{"compound": "CoMoTeO6", "space_group": "#18", "method": "r2SCAN+U+rVV10", "remark": "without scattering by spins", "average κL at 300 K without isotope scattering (r2SCAN+U, phonon BTE) [W/(m·K)]": 2.62, "r2SCAN+U Boltzmann-transport lattice thermal conductivity κl along the highest-κ direction at 300 K [W/(m·K)]": 3.55}
{"compound": "LiHg2", "space_group": "#139", "method": "DFT (r2SCAN)", "net spin moment [μB/atom]": 0.00}
{"compound": "V3Zn", "space_group": "#223", "method": "DFT (r2SCAN)", "root mean square Fermi velocity [10⁵ m/s]": 1.73, "plasma energy along the a direction [eV]": 2.53, "intraband plasma frequency for b-axis polarisation [eV]": 2.53, "ωp,c [eV]": 2.53}
{"compound": "Y5BeS4", "space_group": "#87", "method": "DFT (r2SCAN)", "shear modulus μ [GPa]": 56, "elastic modulus (E) [GPa]": 139}
{"compound": "HfVSi", "space_group": "I4/mmm", "method": "DFT (r2SCAN)", "atomic volume [A^3/atom]": 15.9}
{"compound": "LaRh2P2", "space_group": "#129", "method": "DFT (r2SCAN)", "atomic volume [A^3/atom]": 16.9}
{"compound": "InGeSe3", "space_group": "R-3", "system": "temperature: 300", "method": "derived from AMSET without the carriers' screening of phonons (r2SCAN's bands fitted to HSE06's, with spin-orbit coupling), and from the phonons' Boltzmann equation (r2SCAN+rVV10)", "ZT_max (n-type, T = 600 K, κph scaled from 300 K)": 0.181}
{"compound": "Ni15Ti4O24", "space_group": "P-3m1", "system": "temperature: 300, grain: 1", "method": "Boltzmann equation in r2SCAN+U", "mean fractional linewidth ⟨Γ/ω⟩ at T = 300 K from the r2SCAN+U phonon Boltzmann equation [%]": 1.37, "relative contribution of phonon coherences to the lattice thermal conductivity at 300 K (BTE, r2SCAN+U) [%]": 4.92}
{"compound": "AgSbSe", "space_group": "#62", "method": "r2SCAN+rVV10", "E_f [eV/atom]": -0.09}
{"compound": "Cd5SeS4", "space_group": "P21", "system": "start: r²SCAN, carriers: electrons", "method": "G₀W₀@r2SCAN, with spin-orbit coupling where it matters, averaged at 300 K, over all directions", "mean G₀W₀ electron effective mass [m_e]": 0.159}
{"compound": "ZnCoFe4O8", "space_group": "#216", "system": "temperature: 300, mass of: Fe, mass: 30.0", "method": "Boltzmann equation in the hybrid HSE06, with Fe's mass set to 30", "average fractional linewidth Γ/ω at T = 300 K from the HSE06 phonon BTE with a fictitious mass for one atomic species [%]": 1.77, "relative coherence contribution to the lattice thermal conductivity at 300 K (BTE, HSE06, mass of one element modified) [%]": 3.95, "relative contribution of four-phonon processes to the scattering of heat-carrying modes at 300 K, from the HSE06 Boltzmann transport equation with the atomic mass of one element modified [%]": 4.3, "Λ50% of κL accumulation (300 K, BTE, HSE06, one element's mass changed) [nm]": 126.5}
{"compound": "CaPtSn", "space_group": "#62", "method": "DFT (r2SCAN)", "atomic volume [A^3/atom]": 22.4}